gas-phase H2O activation by Ni(CO)3 through oxidative addition to yield NiH(OH)(CO)3 by ωB97X-D3(BJ) => net charge on the Ni atom in reactant 1 by Hirshfeld partitioning -0.04 e, O–H bond length (reacting bond, second reactant) 0.96 Å, Mayer bond order (MBO) of the reactive O–H bond in the second reactant 1.00, Hirshfeld charge of the oxygen atom in the second reactant -0.33 e
homogeneous gas reaction of Ni(CO)3 with N2O yielding NiO(CO)3 and N2 by transfer of an oxygen atom by ωB97X-D3(BJ) => net charge on the Ni atom in reactant 1 by Hirshfeld partitioning -0.04 e, N–O bond length (reacting bond, second reactant) 1.18 Å, Mayer bond order (MBO) of the reactive N–O bond in the second reactant 1.74, q_Hirshfeld(N) at the reaction site in reactant 2 0.22 e
the gas-phase oxidative addition Ni(CO)3 + CH4 → NiH(CH3)(CO)3 by ωB97X-D3(BJ) => net charge on the Ni atom in reactant 1 by Hirshfeld partitioning -0.04 e, C–H bond length (reacting bond, second reactant) 1.10 Å, Mayer bond order (MBO) of the reactive C–H bond in the second reactant 1.00, Hirshfeld charge of the carbon atom in the second reactant -0.17 e
gas-phase HCl activation by NiCl2 through oxidative addition to yield NiHCl3 by ωB97X-D3(BJ) => net charge on the Ni atom in reactant 1 by Hirshfeld partitioning 0.41 e, Cl–H bond length (reacting bond, second reactant) 1.28 Å, Mayer bond order (MBO) of the reactive Cl–H bond in the second reactant 0.99, Hirshfeld charge of the chlorine atom in the second reactant -0.13 e
gas-phase CH3OH activation by Ni(CO)3 through oxidative addition to yield NiH(CH3O)(CO)3 by ωB97X-D3(BJ) => net charge on the Ni atom in reactant 1 by Hirshfeld partitioning -0.04 e, O–H bond length (reacting bond, second reactant) 0.96 Å, Mayer bond order (MBO) of the reactive O–H bond in the second reactant 0.98, Hirshfeld charge of the oxygen atom in the second reactant -0.26 e
gas-phase Si2H6 activation by NiCl2 through oxidative addition to yield Ni(SiH3)2Cl2 by ωB97X-D3(BJ) => net charge on the Ni atom in reactant 1 by Hirshfeld partitioning 0.41 e, Si–Si distance of the second reactant's reacting bond 2.33 Å, Si–Si Mayer BO (reacting bond of reactant 2) 0.95, q_Hirshfeld(Si) at the reaction site in reactant 2 0.2 e
gas-phase SiH4 activation by NiCl2 through oxidative addition to yield NiH(SiH3)Cl2 by ωB97X-D3(BJ) => net charge on the Ni atom in reactant 1 by Hirshfeld partitioning 0.41 e, Si–H bond length (reacting bond, second reactant) 1.48 Å, Mayer bond order (MBO) of the reactive Si–H bond in the second reactant 0.96, Hirshfeld charge of the silicon atom in the second reactant 0.29 e